{"compound": "hydroxylated monoclinic ZrO2(-111), with 4.5 bridging OH per nm²", "system": "surface Zr atom (bonded to 6 O, and to C of the adsorbate; 1.2 Å below the adsorbate-free surface's top heavy atom) beside the adsorbed product of the step O-Zr(NMe2)3* → O-Zr(NMe2)(NMeCH2)* + HNMe2 (earlier: Zr(NMe2)4 binds at O-H and loses NMe2 as HNMe2), coverage 0.75 per nm²", "method": "r2SCAN ΔSCF on r2SCAN+rVV10 geometries", "remark": "its lab check passed, but had no case like this; its calibration, in a metal, may not carry over; the product may have lower forms; less sure for a transition metal in a compound", "binding energy E_b of the zirconium 3d5/2 level with respect to the vacuum level of the surface without adsorbates (calibrated to one measured line) [eV]": 186.09}
{"compound": "hydroxyl-terminated monoclinic HfO2 (-111) (terminal OH: 2.3 nm⁻², bridging OH: 2.3 nm⁻², H2O: 2.3 nm⁻²)", "system": "Zr atom (in C8H26N4Zr; bonded to 4 N, and to O of the surface) of reacted Zr(NMe2)4 (turned into C8H26N4Zr (with H2 from the slab, on O)), coverage 0.76 × 10¹⁴ cm⁻²", "method": "PBEsol ΔSCF on r2SCAN+rVV10 geometries", "remark": "its lab check passed, but had no case like this; its calibration, in a metal, may not carry over; other products may be lower; less sure for a transition metal in a compound", "binding energy E_b of the zirconium 3d5/2 level with respect to the vacuum level of the surface without adsorbates (calibrated to one measured line) [eV]": 186.05}